Within DD-PBE0 on HSE06 geometries, Lu on Hf's site next to Y on Hf's site in monoclinic HfO2 (space group P21/c) (charge -1, spin 1/2, about C1 symmetry, nucleus: Hf with 7 O at 2.04 to 2.26 Å, 3.91 Å from the atom with the most spin) (remark: this charge is never the stable one; the isotropic part lacks core polarization) is found to have an A_iso(¹⁷⁷Hf) of -2.76 MHz and a ¹⁷⁷Hf anisotropic hyperfine parameter b (A∥ = a + 2b) of -0.05 MHz.
An ordered monolayer of the carboxylic acid C5H10O2 (R-COOH → RCOO* + ½ H2, R = butyl) on Pt(111) (clean surface) (4.28 molecules/nm², 2 per cell) was studied in r2SCAN+rVV10 on rev-vdW-DF2 geometries (remark: not checked against measurements), where its grafting energy per molecule from the vapour onto the ungrafted surface (favourable when negative) equals -0.80 eV and its bare-substrate work function equals 5.84 eV.
Within r2SCAN+rVV10, the band of the O-H stretch of hydrogen-bonded OH bonded to two Al (the higher in wavenumber of 2 such; 3 modes per cell) at the reacting site after the step O-H* + Si(nPr)Cl3 → O-Si(nPr)Cl2* + HCl on OH-terminated α-Al2O3(0001) with 15.3 bridging OH nm⁻² (slab model with a cell area of 1.4 nm²) (remark: not checked against measurements; the product may have lower forms) is found to have an IR intensity per cell with the field normal to the surface of 200 km/mol.
Within DFT-r2SCAN, the fluorine-fluorine pair (FO–FO) in α-quartz GeO2 (lowest-energy configuration for each charge state) (remark: not checked against measurements) is found to have a relaxation volume in charge state 0 of 7.2 Å^3, a slope of the defect formation energy versus biaxial strain in the (001) plane (tensile positive) for charge state 0 of -52 meV/%, a rate of change of the formation energy with uniaxial-stress tensile strain along [100], q = 0, lowest value over orientations of -27 meV/% and a highest slope of formation energy vs. tensile strain among defect orientations, uniaxial stress along [100], charge 0 of -2 meV/%.
interstitial Co in amorphous Y2O3 (0 charge state, average over supercells) was studied in PBEsol on r2SCAN geometries (remark: not checked against measurements; a learned potential made the glass; an electronic state is unsure), where its migration energy barrier to a distance of 10 Å, referenced to the lowest site equals 2.04 eV.
Within HSE06 on r2SCAN geometries, an O atom (bonded to 2 In and 2 Zn; 3.38 Å from the defect) at an O vacancy (charge 0; the missing O was bonded to 2 In and 2 Zn; nearest metals Zn at 1.6 Å, In at 1.9 Å, In at 2.4 Å, Zn at 2.6 Å and Ga at 3.3 Å) in a-In–Ga–Zn–O with cation ratio In:Ga:Zn = 1:1:2 (remark: such values missed their lab check; a learned potential made the glass; the sign means little, as η is near 1) is found to have an oxygen-17 quadrupolar coupling C_Q of 1.78 MHz.
An indium-on-arsenic antisite defect (InAs) in CuAu-I ordered In0.5Ga0.5As (ordered alloy, lowest-energy configuration for each charge state) was studied in DFT-HSE06 (remark: the spin is unsure; not checked against measurements), where its E_f(strained) − E_f(unstrained) for q = +2 at EF = E_VBM, hydrostatic ΔV/V0 = -1.5% equals 128 meV, its E_f(strained) − E_f(unstrained) for q = +2 at EF = E_VBM, hydrostatic ΔV/V0 = +1.5% equals -131 meV, its change in defect formation energy at +2% biaxial strain in the (001) plane for charge state +2, with the Fermi level at the VBM equals -281 meV and its change in defect formation energy at +1% strain under uniaxial stress along [100] of the tetragonal cell for charge state +2, most favorable orientation, Fermi level at the VBM equals -82 meV.
the sublimation 1/2 Cr2(C11H19N2)4(s) → CrC22H38N4(g) (C11H19N2 has SMILES CC(C)(C)c1cc(C(C)(C)C)[n-]n1) (crystalline molecular solid, P2/c symmetry, primitive-cell Z = 4) was studied in r2SCAN-D4//rev-vdW-DF2 (remark: the same calculation in rev-vdW-DF2 missed its lab check on differences between like compounds; the crystal's bond lengths may be wrong, to judge by measurements), where its static sublimation energy without vibrational contributions equals 208.7 kJ/mol and its ΔH_subl at 298 K (est., static energy less 2RT) equals 203.7 kJ/mol.
Rh on C's site in C (space group Fd-3m) (charge 0, spin 1/2, about C3v symmetry, nucleus: C with 4 C at 1.52 to 1.55 Å, 2.26 Å from the atom with the most spin, mean of 3 alike) was studied in r2SCAN on HSE06 geometries (remark: in a test radical the isotropic part was over 25% off the all-electron value), where its A_iso(¹³C) equals 42.1 MHz and its axial component b of the carbon-13 hyperfine tensor (A∥ = a + 2b) equals 3.19 MHz.
Within binary-encounter-Bethe (BEB) theory on G0W0 levels//ωB97X-D3(BJ), gaseous InH3 (name: indium trihydride) (remark: this method missed its lab check) is found to have a total electron ionization (EI) cross-section maximum of 5.78 Å².
Within RPBE//r2SCAN+rVV10, Ge(110) with one H on every top Ge atom after H→Cl exchange of 2.2 per nm² (in-plane supercell area: 1.36 nm2) (remark: r2SCAN+rVV10 missed its lab check on level shifts) is found to have a modification-induced vacuum level shift, measured against the potential deep inside the slab of 0.64 eV.
Within r2SCAN+rVV10, the reaction F(g) → F(surface) on F/Au(100) with 17.8 F atoms nm⁻² adsorbed on the originally clean surface (in-plane supercell area: 1.34 nm2) (remark: this method missed its lab check; a rebuilt layer, which a real surface needn't reach) is found to have a mean reaction energy between zero coverage and this coverage of -2.71 eV.
Within r2SCAN+rVV10, the reaction Si-Si + H2 → Si-H + H-Si of one molecule with one Si-Si bond in a-SiOₓ (x = 1.75, Si40O70 model) (d(Si–Si) = 2.37 Å, bond selected for a low-lying TS and product, attacked Si bonded to 3 O + 1 Si, leaving Si bonded to 3 O + 1 Si, angles 107°, 110°, 112° to the bond) (remark: this method missed its lab check on reaction energies; the glass is a bond-switching model) is found to have a ΔGr (T = 25 °C, pi = 1 bar for every gas) of 0.40 eV, a ΔGr (T = 400 °C, pi = 1 bar for every gas) of 0.92 eV and a ΔGr (T = 900 °C, pi = 1 bar for every gas) of 1.61 eV.
the reaction in water in which HF, acting with H3PO4, cleaves the Si–O bond of a Si(OSiH3)2(OH)-OH cluster used to model SiO2 (with 3 extra water molecules treated explicitly, 1 mol L⁻¹ preassembled etchant, via an associative pathway) was studied in ωB97M-V/C-PCM//B3LYP-D4 (remark: this method missed its lab check; in ωB97M-V/SMD it lies below a neighboring minimum, so is no barrier from that side), where its TS2 free energy referenced to the free reactants (H-transfer step, T = 25 °C) equals 29.3 kJ/mol.
The band of the skeletal bend at CH bonded to two C and two W (mixed with the skeletal bend at C bonded to two C, N and two W; one mode per cell) at the reacting site after the step aniline → NHPh* + H* (aniline dissociates at a bond to H) on bare (110)-oriented W (slab model with a cell area of 1.1 nm²) was studied in r2SCAN+rVV10 (remark: such values missed their lab check in r2SCAN+rVV10; the product may have lower forms), where its wave number (harmonic) equals 559 cm^-1 and its harmonic frequency with H replaced by D equals 537 cm^-1.
The fluorine-hafnium pair (FO–HfY) in cubic Y2O3 (space group No. 206) (charge -1, spin 1/2, on the Y site with 6 O at a mean 2.28 Å, about C1 symmetry, nucleus: O with 4 Y at 2.22 to 2.30 Å, 4.07 Å from the atom with the most spin) was studied in r2SCAN on HSE06 geometries, where its electric quadrupole interaction constant eQV_zz/h of O-17 equals 1.00 MHz and its Voronoi spin population of the atom equals 0.069 electrons.
The recoil ejection of AlCl from the surface of initially bare Al(111), then modified (added Cl: 1.2 per nm²) (kick along the outward normal to the group fragment of 1 Al and 1 Cl as a whole, which has 6 Al-Al bonds to the surface and whose Al lies 2.18 Å below the highest atom, 0.83 nm² cell at 0 K) was studied in DFT-r2SCAN, where its mean length of its Al-Al bonds to the surface before the kick equals 2.86 Å, its d(Al-Cl) within the group, prior to the kick equals 2.18 Å, its pre-recoil total Bader charge of the fragment equals 0.00 e, its initial Bader charge of the Al recoil atom equals 0.83 e and its mean Bader charge ⟨q_Al⟩ of its bonding partners before the recoil equals -0.01 e.
the reaction Co(acac)2(g) + 6 O2(g) → Co(s) + 6 CO2(g) + 4 CO(g) + 7 H2(g) (acac: acetylacetonate) was studied in RPBE//rev-vdW-DF2 (remark: this method missed its lab check, putting depositions too far uphill), where its ΔE_rxn (electronic) equals -18.40 eV, its Gibbs free energy of reaction at 200 °C and 1 bar partial pressure of each gas equals -26.14 eV, its Gibbs free energy of reaction at 300 °C and 1 bar partial pressure of each gas equals -27.45 eV and its Gibbs free energy of reaction at 400 °C and 1 bar partial pressure of each gas equals -28.77 eV.
An H atom (of a hydroxyl; nearest O at 0.992 and 1.73 Å; its O has In at 2.19 Å (which has 6 O), In at 2.20 Å (4 O)) at interstitial H (charge -1; as a hydroxyl; nearest metals In at 2.7 Å, In at 2.8 Å, In at 2.8 Å, In at 3.0 Å and In at 3.0 Å) in a-In–Ga–Zn–O with cation ratio In:Ga:Zn = 10:1:1 was studied in LAK on r2SCAN geometries (remark: such values missed their lab check, which had only other elements; a learned potential made the glass; metals trap two of the electrons, and in HSE06 such forms are almost never as stable as charge +1; includes a lasting rearrangement of the glass), where its ²H quadrupolar coupling constant (C_Q) equals 0.212 MHz and its quadrupolar asymmetry parameter ηQ equals 0.06.
Within BEEF-vdW on rev-vdW-DF2 geometries, an ordered monolayer of the carboxylic acid C8H8O2 (R-COOH → RCOO* + H*, R = benzyl, H* on a surface anion) on clean (10-10) facet of GaN (remark: this kind of calculation missed its lab check) is found to have a most stable coverage by energy per molecule (among 2.43, 3.04 and 4.06) of 3.04 molecules/nm².
bismuth-doped Si3Ge (P-4m2) containing 1.9×10²⁰ cm⁻³ of substitutional Bi_Si (0.521% of that sublattice) (ordered alloy host, neutral periodic dopants, site surrounded by 2 Si and 2 Ge, undoped r2SCAN lattice kept, Wyckoff site symmetry mm2, no SOC) was studied in DFT-r2SCAN (remark: not checked against measurements; another form is close in energy, and other methods may prefer it), where its no. of mobile electrons per dopant atom equals 1.
Within r2SCAN+rVV10, Gd-doped polar orthorhombic HfO2 (Pca2₁) with Gd on 12.5% of cation sites and charge-compensating vacancies on 3.12% of O sites ((111) film with εxx = εyy = 0% in the film plane, one Hf28Gd4O62 SQS supercell, homogeneous reversal via space group Pbcm, O atoms traversing the cation planes) (remark: not checked against measurements) is found to have a polarization switching barrier of 180.8 meV per formula unit, a relative energy of the reversed state (initial state = 0, dopants not redistributed) of 26.0 meV per formula unit, a Ps along c (ΔP/2) of 69.4 μC/cm² and an out-of-plane spontaneous polarisation of 40.3 μC/cm².
Within CCSD(T)//ωB97X-D3(BJ), the exchange reaction WH3Cl2(g) + AlH3(g) → WH4Cl(g) + AlH2Cl(g) (remark: not checked against measurements; strong spin-orbit coupling is left out) is found to have a ΔH_rxn at 298 K of -9.7 kJ/mol.
The reaction Sn* + 4 F* + 4 HI(g) → Sn vacancy + SnI4(g) + 4 HF(g) at a top Sn atom (originally bonded to 5 O and 1 F) on fluorinated rutile SnO2(110) surface with F coverage of 9.3 nm⁻² (in-plane supercell area: 1.29 nm2) was studied in HSE06-D3(BJ)//r2SCAN+rVV10 (remark: r2SCAN+rVV10 missed its lab check on which materials etch; sensitive to the slab's thickness), where its overall reaction energy per atom removed equals 2.60 eV.
Within DFT-HSE06, interstitial Ag in MgZn7Se8 (space group F-43m) (an ordered alloy) (remark: a lower state may be missing; this method missed its lab check) is found to have a highest stable charge state of 1 e and a minimum stable charge q_min of 0.00 e.
Within r2SCAN+rVV10//rev-vdW-DF2, the elementary step *MoOBr2 → *MoBr2 + *O on tetragonal-phase MoSi2(110) with mixed Mo/Si termination (remark: the same calculation in rev-vdW-DF2 missed its lab check) is found to have an activation energy from the adsorbed reactant of 0.94 eV.
the Si-N bond-breaking reaction in wet etching of silicon nitride by aqueous HF plus H3O⁺ (cluster model Si(NH2)3-NHSi(OH)3) (with 3 extra water molecules treated explicitly, 1 mol L⁻¹ preassembled etchant, via an associative pathway) was studied in ωB97M-V/SMD//B3LYP-D4 (remark: this method missed its lab check; probably overstates the barrier, as another protonated group would leave first; ωB97M-V's Si-N barriers are far below those from measured etch rates), where its maximum Gibbs energy rise from the reactants or any minimum to a later transition state at 25 °C equals 56.8 kJ/mol and its log10 k (Eyring, per bond, k in s⁻¹, 25 °C, 1 M preassociated etchant) equals 2.9.
solid Zn(C12H28NP2Te2)2 (C12H28NP2Te2 has SMILES CC(C)P(=[Te])(N=P([Te-])(C(C)C)C(C)C)C(C)C) (crystalline molecular solid, P21/c symmetry, primitive-cell Z = 4) was studied in PBE0-D4//rev-vdW-DF2 (remark: the same calculation in rev-vdW-DF2 missed its lab check on differences between like compounds), where its static sublimation energy without vibrational contributions equals 198.2 kJ/mol, its ΔH_subl at 298 K (est., static energy less 2RT) equals 193.2 kJ/mol and its ΔE_disp (D4 part of the static sublimation energy) equals 220.8 kJ/mol.
Within DFT-r2SCAN, an O atom (bonded to 2 Ga and 2 Zn; 2.79 Å from the defect) at an O vacancy holding one H (charge -1; as H on metal; the missing O was bonded to 2 Ga and 1 Zn; nearest metals Zn at 1.8 Å, Ga at 1.9 Å, Ga at 2.1 Å, Zn at 2.7 Å and Ga at 3.4 Å) in amorphous Ga-Zn oxide (Ga:Zn = 1:2) (remark: not checked against measurements; a learned potential made the glass; metals trap two of the electrons, and in HSE06 such forms are almost never as stable as charge +1; without the cell's charged background, about 0.2 eV higher per unit of positive charge; with the core hole its sign may differ) is found to have an initial-state contribution to the O 1s binding energy shift from the average over O atoms in the defect-free film of -0.18 eV and an initial-state chemical shift of the O 1s XPS binding energy from the same atom's defect-free value of -0.02 eV.
Within DFT-PBEsol, the band of the scissor of NH2 bonded to Si (4 modes per cell) at the reacting site before the step N-H* + HfCl4 → N-HfCl3* + HCl on amorphous Si3N4 with 4.3 NH2 and 4.3 NH per nm² (1.2 nm² cell) (remark: not checked against measurements; one small patch, and a learned potential made the glass; rough, from few k-points) is found to have an IR intensity per cell summed over both in-plane directions of 95 km/mol.
Within r2SCAN with HSE06 band edges, interstitial nitrogen (N_i) in cuprite (Cu2O) (remark: a lower state may be missing; spin-orbit coupling matters here, and is left out) is found to have an ε(+/0) − Ev of 0.95 eV and an Ec − ε(+/0) of 1.08 eV.
Within B3LYP-D4/C-PCM, the third transition state in the aqueous cleavage of the Si-Si bond of SiH2(SiH3)-SiH3 (a cluster model of silicon) by F⁻ (4 further explicit waters, etchant at 1 mol/L, associative path; at this point: 2 H transfers) is found to have a d(Si–Si) for the bond to the leaving group of 4.307 Å and an absolute value of the imaginary frequency of 1227 cm^-1.